Calculated properties

Q: What does transition-state theory on HSE06-D3(BJ)//r²SCAN+rVV10 with a CCSD(T) cluster correction give for the etch step (*O)3SiH + HF(g) + HF(g) → (*O)3SiF + HF(g) + H2(g) (HF replacing H, with a second HF as the proton's relay) on α-cristobalite SiO2(101) with 4.9 Si-H per nm² (in-plane cell area of 1.63 nm²) (remark: r2SCAN+rVV10 missed its lab check on barriers)?
A: The log10 of the rate constant of crossing the barrier in s⁻¹ (from the adsorbed state, 25 °C) is -16.6, the log10 of the rate constant of crossing the barrier in s⁻¹ (from the adsorbed state, 250 °C) is -4.6 and the log10 of the rate constant of crossing the barrier in s⁻¹ (from the adsorbed state, 600 °C) is 1.8.

Task: estimate the transition-state theory on HSE06-D3(BJ)//r²SCAN+rVV10 result for the reaction NH3(g) → NH2* + H* (dissociative adsorption) at neighbouring atoms of two dimers in one row (bare Si and bare Si) on otherwise H-covered Si(001)-2×1 (2.36 nm² cell) (remark: r2SCAN+rVV10 missed its lab check on barriers).
Answer: log10 of the rate constant of crossing the barrier in s⁻¹ (from the adsorbed state, 400 °C) 10.0, log10 of the rate constant of crossing the barrier in s⁻¹ (from the adsorbed state, 600 °C) 10.6, log10 of the rate constant of crossing the barrier in s⁻¹ (from the adsorbed state, 800 °C) 11.0 and log10 of the rate constant of crossing the barrier in s⁻¹ (from the adsorbed state, 1000 °C) 11.3

Q: What does transition-state theory on HSE06-D3(BJ)//r²SCAN+rVV10 give for the reaction SiH2Cl* → SiH2* + Cl* (decomposition of an adsorbed fragment; the group's Cl moves to a surface Si atom that is three or more bonds from its site, and its Si atom bonds to a surface Si atom that is two bonds from its site) at the two atoms of one dimer (Si-SiH2Cl and Si-Cl) on Si(001)-2×1 surface with a single subsurface Ge atom beneath the reactive site, otherwise clean (surface supercell of 2.36 nm²) (remark: r2SCAN+rVV10 missed its lab check on barriers; a state with two lone dangling bonds may have a lower, spin-polarized form)?
A: The log10 of the rate constant of crossing the barrier in s⁻¹ (400 °C) is 7.2, the log10 of the rate constant of crossing the barrier in s⁻¹ (600 °C) is 8.3, the log10 of the rate constant of crossing the barrier in s⁻¹ (800 °C) is 9.0 and the log10 of the rate constant of crossing the barrier in s⁻¹ (1000 °C) is 9.4.